Computed values

| formula | theory | remark | ΔGr at 1 bar and 300 °C [kJ mol⁻¹] | ΔGr at 1 bar and 400 °C [kJ mol⁻¹] |
|---|---|---|---|---|
| gas-phase oxidative addition MoCp2 + H2 → MoH2Cp2 | ωB97M-V//ωB97X-D3(BJ) | this method missed its lab check on transition metals' reaction enthalpies | -25.5 | -11.7 |
| gas-phase oxidative addition MoCp2 + SiH2Cl2 → Mo(SiH2Cl)Cp2Cl | ωB97M-V//ωB97X-D3(BJ) | this method missed its lab check on transition metals' reaction enthalpies | -10.6 | 9.0 |